Calculated properties

tetragonal CaMgBi2 (space group I4/mmm, No. 139) by r2SCAN+rVV10 → ratio of absorption cross-section to particle volume for a small sphere suspended in water at wavelengths of 400 to 700 nm 8.3 μm²/μm³, ratio of absorption cross-section to particle volume for a small sphere suspended in water at wavelengths of 700 to 1350 nm 12 μm²/μm³
tetragonal Rh2PdInB (space group P4/mmm, No. 123) by DFT (r2SCAN) → ratio of absorption cross-section to particle volume for a small sphere suspended in water at wavelengths of 400 to 700 nm 17 μm²/μm³, ratio of absorption cross-section to particle volume for a small sphere suspended in water at wavelengths of 700 to 1350 nm 3.7 μm²/μm³